crystal  symmetry  theory  result
La5Sn  C2/m  r²SCAN  plasma frequency 3.47 eV; rms Fermi velocity ⟨v_F²⟩^(1/2) 3.53 ×10⁵ m/s; resistivity–mean free path product (ρλ) 15.3 ×10⁻¹⁶ Ω m²; min. plasma freq. 3.07 eV; maximum plasma frequency 4.00 eV; ρλ product along the best axis 11.9 ×10⁻¹⁶ Ω m²
orthorhombic Ti6SnSb  Amm2, orthorhombic  r²SCAN  D_calc 6.14 g/cm3
tetragonal Rb2In3  I4/mmm, tetragonal  r²SCAN shifted to the HSE06 gap  computed excess of the optical onset over the energy gap 0.20 eV; direct absorption edge (α = 10 μm⁻¹) 1.01 eV; direct-transition absorption coefficient α(589 nm) 78 per μm; photovoltaic efficiency limit of a 0.5 μm film from direct optical transitions 12.7 %
monoclinic Pd4Pt2Sn  C2/m, monoclinic  r²SCAN  Pd 4d PDOS at EF (states/eV/Pd atom) 0.44; Pt 5d PDOS at EF (states/eV/Pt atom) 1.00; Sn 5s PDOS at EF (states/eV/Sn atom) 0.072; Sn 5p PDOS at EF (states/eV/Sn atom) 0.18
tetragonal La2YInN  P4/mmm, tetragonal  r²SCAN+rVV10  DOS at EF 0.42 per eV per atom
tetragonal SrVHO2  P4/mmm, tetragonal  r²SCAN  electron effective mass in the ab plane 0.53 m0; electron effective mass along the c axis 8.1 m0
monoclinic C16H15NO5  P21, monoclinic  r²SCAN+rVV10  m*_DOS (electrons) 8.7 m0; effective density of states for electrons at T = 300 K 6.4e+20 per cm³; energy separation between the two lowest conduction bands 0.00 eV; hole effective mass 7.0 m0; mdh* 5.6 m0; Nv at 300 K 3.3e+20 per cm³
cubic Cr4Al13Ge4  F-43m, cubic  r²SCAN  average Bader charge of Cr -1.49 e; average Bader charge of Al 0.92 e; average Bader charge of Ge -1.50 e